First-principles data

formula; space group; system; functional; lattice parameter a [angstrom]; unit cell dimension c [angstrom]; ρ_calc [g/cc]; avg. NN distance rNN [angstrom]; smallest first-neighbour distance of silver [angstrom]; largest Ag–ligand distance in the first coordination shell [angstrom]
Sr6AgIn; I4/mmm; -1.5% uniaxial strain along [110]; DFT-r2SCAN; 5.770; 20.86; 3.579; 3.595; 3.446; 3.446